First-principles data

[r2SCAN+rVV10] SnO2 in the amorphous state, reaction Sn-O + HF → Sn-F + H-O of one molecule with one Sn-O bond, at one 1.97 Å bond picked for a low product, with the attacked Sn bonded to 5 O, and the leaving O to 2 Sn at an angle of 142° to the bond, in the product (remark: a learned potential made the glass; other bonds change too; the molecule splits at another bond first; the attacked bond doesn't fully break): Sn–O distance (attacked atom to leaving atom) = 2.08 Å, Sn–F distance (attacked atom to the molecule's F) = 2.18 Å, F(molecule)–H(transferred) distance = 3.48 Å, distance between the leaving O and the transferred H = 1.02 Å
[ωB97X-D3(BJ)] gaseous GeMe3(OAc), name: (acetato)trimethylgermane: zero-point vibrational energy (ZPVE) = 4.423 eV
[transition-state theory on r2SCAN+rVV10 (no better than guessing on published processes)] clean Cu(111) vs. methylated amorphous SiO2 as a proxy for SiOCH, with Si-CH3 and OH densities of 2.8 and 1.4 nm⁻², initial uptake of tricarbonyl(2,3-dimethylbutadiene)ruthenium after the inhibitor acetic acid (100 Pa; a full layer wherever it stays), precursor gas at 10 Pa (remark: this method missed its lab check on sticking probabilities; first steps on ideal surfaces, not a film's selectivity; one patch of a glass that a learned potential made; the slab may have a lower form; this approach missed its lab check on selectivity; uptake on Cu(111) is rough; uptake on SiOCH may be too high): log10 of the uptake rate ratio of Cu(111) to SiOCH at 150 °C = -8.4, log10 of the uptake rate ratio of Cu(111) to SiOCH at 250 °C = -7.2, log10 of the uptake rate ratio of Cu(111) to SiOCH at 350 °C = -6.3
[DFT (r2SCAN)] Si substituting for Al at the coincidence interface of Al-terminated θ-CuAl2(001) with O-terminated α-quartz SiO2(0001), Al-site substitutional solute 1.0 Å off the interface plane, 1 solute per 1.08 nm², 3:5 surface-cell ratio, 15° in-plane rotation, SiO2 under 3.5% and -0.4% strain (remark: not checked against measurements; an idealized interface, with no sites tried inside the SiO2; the partner has distorted): segregation energy from substitutional solution in the CuAl2 bulk (negative when the solute is bound) = -0.05 eV
[TASK on r2SCAN geometries] InAs (space group F-43m) doped with Ge to 1.1×10²¹ cm⁻³ (6.25% substitution of In), periodically repeated neutral impurity, at the pure host's r2SCAN+rVV10 lattice constants, SOC not included (remark: the same calculation in HSE06 missed its lab check): Moss–Burstein shift from rigid-band filling of the pure host to the same electron concentration = 1.528 eV, optical mass for the same number of electrons added to the frozen bands of the undoped host = 0.272 mₑ, unscreened plasma frequency ħω_p (rigid-band model of the undoped host, same electron density) = 2.37 eV
[DD-RSH-CAM] monoclinic HfO2 (space group P21/c), interstitial Ta (remark: a lower state may be missing; spin-orbit coupling matters here, and is left out; less sure for a partly filled d or f shell; this method missed its lab check): (+/0) thermodynamic transition level above the valence band edge = 5.42 eV, (+/0) thermodynamic transition level below the conduction band edge = 1.36 eV, (0/−) thermodynamic transition level above the valence band edge = 5.80 eV, (0/−) thermodynamic transition level below the conduction band edge = 0.99 eV
[r2SCAN+rVV10] β-Si3N4(0001) with 6.0 NH2 and 6.0 NH per nm², after adsorbing 5.3 HCl per nm², 1.50 nm² cell: mean Bader charge (added Cl held by hydrogen bonds alone) = -0.77 e
[DFT (r2SCAN)] SiGe (F-43m) with B on 1.56% of the Ge sites (3.7×10²⁰ cm⁻³), ordered alloy, periodic array of neutral dopants, at the undoped r2SCAN lattice, no spin-orbit coupling (remark: the same calculation in HSE06 missed its lab check): hole optical mass from rigid-band filling of the pure host to the same carrier concentration = 0.298 mₑ, unscreened plasma energy Ep for an equal density of holes in the frozen band structure of the undoped crystal = 1.30 eV
[PBE0-D3(BJ)//ωB97X-D3(BJ)] the gas-phase dissociative electron attachment e⁻ + SiCl3(NH3) → SiCl2(NH3) + Cl⁻ (remark: not checked against measurements): thermodynamic threshold energy at 0 K = -1.11 eV
[HISS] an O vacancy near the interface of amorphous Al2O3 on amorphous In3GaZn2O8, 1.1 Å into the amorphous In3GaZn2O8 from interface 1, at a site bonded to 1 Ga + 1 In + 1 Zn, Fermi level at the VBM of amorphous In3GaZn2O8, against O2 molecules (remark: one site in one model; includes a wider rearrangement of the stack; not converged with the cell's size; not checked against measurements): E_form(q = +1) = 0.60 eV, E_form(q = 0) = 3.93 eV
[r2SCAN ΔSCF] amorphous In-Zn-O with In:Zn = 1:3, In atom (with a share of the trapped electrons; neighbours O at 2.08, 2.16 and 2.20 Å; nearest metal Zn at 2.57 Å; 4.0 Å from the defect) at interstitial H (charge -1; as a hydroxyl; nearest metals Zn at 2.2 Å, Zn at 2.3 Å, Zn at 2.4 Å, Zn at 2.6 Å and In at 2.8 Å) (remark: not checked against measurements; a learned potential made the glass; it may ionize in a larger cell; metals trap two of the electrons, and in HSE06 such forms are almost never as stable as charge +1; without the cell's charged background, about 0.2 eV higher per unit of positive charge): In 3d chemical shift in binding energy, referenced to the average of all In sites in the defect-free film = -0.48 eV
[RPBE + a Boltzmann size-effect model] orthorhombic CaAg (space group Cmcm), monocrystalline, zero surface specularity, mean over crystallographic orientations (remark: not checked against measurements; its bulk resistivity comes from a calculation that missed its lab check): ρ_film (5 nm, 295 K) = 26.6 μΩ·cm, ρ_film (10 nm, 295 K) = 19.1 μΩ·cm, ρ_film (20 nm, 295 K) = 15.0 μΩ·cm, ρ_film (50 nm, 295 K) = 12.4 μΩ·cm
[r2SCAN + harmonic transition-state theory] hexagonal osmium (Os) (space group P63/mmc), O_i migration, least favorable direction for diffusion, contained in the (001) plane (remark: this method missed its lab check on diffusivities; most of the impurity would be trapped at vacancies, so a measured diffusivity would be lower; reaching this path from the most stable site may cost more): log10 of the diffusion coefficient in m²/s at 100 °C = -37.3, log10 of the diffusion coefficient in m²/s at 400 °C = -23.4, log10 of the diffusion coefficient in m²/s at 800 °C = -17.0, Arrhenius activation energy Ea of diffusion at 400 °C = 2.31 eV, log₁₀ of the diffusivity prefactor in m²/s at 400 °C = -6.1
[PBE0-D3(BJ)] gaseous BCl2(NHiPr): d_B-Cl (central atom-ligand bond) = 1.764 Å, d_B-N (central atom-ligand bond) = 1.382 Å, intrinsic atomic orbital charge on the central B = 0.23 e, net atomic charge of the central boron atom by Bader partitioning = 2.13 e
[PBEsol on r2SCAN geometries] NbN (space group P-6m2), Cu migration by the vacancy mechanism, on Nb's site, paired with a vacancy of Nb, rich limits set by the pure elements or spontaneous vacancies, ignoring other compounds (remark: the same calculation in r2SCAN missed its lab check; diffusion in real samples may be far faster): diffusion activation energy at the equilibrium vacancy concentration under Nb-rich conditions = 5.71 eV, diffusion activation energy at the equilibrium vacancy concentration under N-rich conditions = 3.04 eV
[B2GP-PLYP-D3(BJ)//ωB97X-D3(BJ)] gaseous CH3OO, name: methylperoxyl radical (remark: the ion is at best metastable): adiabatic IP = 10.07 eV
[hybrid DFT (HSE06)] α-quartz silica (space group P3221), Si_i center, global-minimum configuration found for each charge state (remark: a doubtful state; depends on the cell's size; not checked against measurements): change in defect formation energy at -1.5% volumetric strain under hydrostatic deformation, charge state +4, Fermi level at the VBM = 20 meV, change in defect formation energy at +1.5% volumetric strain under hydrostatic deformation, charge state +4, Fermi level at the VBM = -3 meV, formation energy at -2% (001) biaxial strain relative to the unstrained crystal, charge state +4, Fermi level at the valence band maximum = 49 meV, formation energy at +2% (001) biaxial strain relative to the unstrained crystal, charge state +4, Fermi level at the valence band maximum = 17 meV, formation enthalpy change of the defect in charge state +4 with uniaxial loading along [100] to -1% strain, preferred orientation, Fermi energy at the valence-band edge = -12 meV, formation enthalpy change of the defect in charge state +4 with uniaxial loading along [100] to +1% strain, preferred orientation, Fermi energy at the valence-band edge = 28 meV
[ωB97M(2) with measured sublimation enthalpies] reaction Mo(PhEt)2(g) + 8 HCHO(g) → Mo(s) + 8 C2H2(g) + 8 CO(g) + 10 H2(g), PhEt: ethylbenzene (remark: the same calculation in ωB97M-V missed its lab check): reaction enthalpy at 298 K = 17.84 eV
[a collision-limit estimate on r2SCAN-D4//PBE0-D3(BJ)] gas-phase reaction PtI3 → PtI2 + I (remark: not checked against measurements; spin-orbit coupling is treated only roughly): upper limit of log10 k∞ (k∞ in s⁻¹) at 200 °C = -0.3, upper limit of log10 k∞ (k∞ in s⁻¹) at 300 °C = 2.3, upper limit of log10 k∞ (k∞ in s⁻¹) at 400 °C = 4.2
[HSE06 on r2SCAN geometries] 4H-SiC (P63mc) doped with gallium to 3.0×10²¹ cm⁻³ (6.25% of the carbon sites), ordered neutral h-site dopants, 4 Si neighbors, undoped-host lattice (r2SCAN), site sym. 3m, w/o SOC (remark: not checked against measurements; another form is close in energy, and other methods may prefer it; the conduction band edge is ill-defined): shift on doping of the fourth-lowest level into which the conduction band edge splits (minority spin) = 0.333 eV, spectral weight of the fourth-lowest level into which the conduction band edge splits (minority spin) = 23 %
[LAK + Landauer transport] O at the Σ27 (115)[1-10] symmetric tilt grain boundary in fcc Cu, interstitial solute, 1.0×10¹⁴ atoms/cm² (remark: the same calculation in r2SCAN missed its lab check on pure metals' clean boundaries; may depend on the cell's size; may not be converged; the boundary changed form in its last relaxation): added area-specific resistance vs. the undoped boundary = 0.115 fΩ m², RA = 0.240 fΩ m², R̄ = 21.3 %, specific Landauer conductance (per unit area) = 0.8872 ×10¹⁵ S/m²
[DFT (r2SCAN)] amorphous multicomponent oxide with In, Ga and Zn cations in a mole ratio of 1:3:2, In atom (bonded to 6 O at 2.04 to 2.27 Å), melt-quench model no. 5, without defects (remark: such values missed their lab check, which had only other elements; a learned potential made the glass): C_Q(¹¹⁵In) = -135 MHz, quadrupolar asymmetry parameter ηQ = 0.06
[HISS] O vacancy occupied by a single H atom in amorphous In-Ga-Zn-O (In:Ga:Zn = 2:1:2), per-site values, averaged (remark: a learned potential made the glass; not checked against measurements): lowest saddle-point energy relative to the initial site for one H hop between metals, q = +1 = 1.88 eV
[r2SCAN-D4//PBE0-D3(BJ)] the gas-phase reaction NbH(OEt)4 → Nb(OEt)3 + EtOH (remark: not checked against measurements; the saddle lies below the separated products): Δ‡H at 298 K (one step) = 203.8 kJ mol⁻¹
[PW6B95-D3(BJ)//ωB97X-D3(BJ)] the gas-phase insertion CoCl2 + SiH2 → Co(SiH2Cl)Cl (remark: the same calculation in ωB97M-V missed its lab check on transition metals' reaction enthalpies; the bond is only partly broken in the product): enthalpy change from reactants to products at 298 K = -187.1 kJ mol⁻¹
[r2SCAN+rVV10] HfF4 (100), reaction Hf* + 4 F* + 3 CH3OH(g) → Hf vacancy + HfF(OCH3)3(g) + 3 HF(g) at a top Hf atom (originally bonded to 6 F), in-plane supercell area: 1.52 nm2 (remark: this method missed its lab check on which materials etch): total reaction energy per atom removed = 4.96 eV
[transition-state theory on HSE06-D3(BJ)//r2SCAN+rVV10] amorphous TiO2 with 4.1 OH per nm², reaction [C4H9S]* + TiCl4 → Cl* + [C4H9S]TiCl3 at a full inhibitor layer of butanethiol (bound by BuSH + OH* → C4H9S* + H2O; 2.7 per nm²), 1.46 nm² cell, gas at 10 Pa (remark: not checked against measurements; in the adsorbed product the ligand only bridges to the surface; no saddle was found; one patch of a glass that a learned potential made; the products lie above the transition state; with estimated vibrations): log10 of net reaction events per site per second at 150 °C, disregarding competing reactions = -6.5, log10 of net reaction events per site per second at 250 °C, disregarding competing reactions = -2.2, log10 of net reaction events per site per second at 350 °C, disregarding competing reactions = 1.3
[r2SCAN+rVV10 + transition-state theory with a kT/h prefactor] O vacancy near the interface of orthorhombic Hf0.5Zr0.5O2(100) on amorphous Al2O3, 0.0 Å into the amorphous Al2O3 from interface 1, total charge 0, reaction: among the atoms of the O vacancy + H2, a step that breaks Al-H and Al-H and forms Zr-H and Hf-H (remark: one path at one site in one model; a more direct path may be much lower; a higher saddle may be missing; more than one step, with one saddle converged; not checked against measurements): log10(k_forward [s⁻¹]), ZPE included, at 125 °C = 0.5, log10(k_forward [s⁻¹]), ZPE included, at 400 °C = 5.8
[hybrid DFT (HSE06)] polar orthorhombic (Pca21) HfO2 with Cr on 6.25% of the cation sites and compensating vacancies on 1.56% of the O sites, stress-free, one quasi-random Hf30Cr2O63 cell, single domain, axis 1 the long one and 3 along the polarization as counted from fluorite (remark: not checked against measurements): 33 component of the piezoelectric stress tensor e = -1.40 C m⁻², 31 component of the piezoelectric stress tensor e = -1.64 C m⁻², 32 component of the piezoelectric stress tensor e = -1.23 C m⁻², 15 component of the piezoelectric stress tensor e = -0.33 C m⁻², 24 component of the piezoelectric stress tensor e = 0.44 C m⁻²
[PBEsol on HSE06 geometries] hafnon (hafnium silicate), Va_Hf center, charge +2, spin 1, about C2 symmetry, nucleus: Si with 4 O at 1.57 to 1.72 Å, 3.37 Å from the atom with the most spin, mean of 2 alike (remark: the state is in doubt; the isotropic part lacks core polarization): isotropic part of the ²⁹Si hyperfine tensor = 0.73 MHz, anisotropic part b of the silicon-29 hyperfine interaction (where A∥ = a + 2b) = -0.14 MHz
[r2SCAN+rVV10] tetragonal (P42/nmc) Hf0.5Zr0.5O2 with La on 6.25% of the cation sites, Al on 6.25% of the cation sites and compensating vacancies on 3.12% of the O sites, stress-free, one quasi-random Hf14Zr14La2Al2O62 cell (remark: the tetragonal cell is distorted, and is tetragonal only on average): CN_eff(La) = 7.7, average bond length of La = 2.455 Å, CN_eff(Hf) = 6.5, average bond length of Hf = 2.124 Å, CN_eff(Zr) = 6.5, average bond length of Zr = 2.143 Å
[hybrid DFT (HSE06)] wurtzite AlN with 4.17% Er on the cation sublattice, fully relaxed, single Al46Er2N48 SQS: c-axis longitudinal speed of sound under open-circuit conditions = 10.23 km/s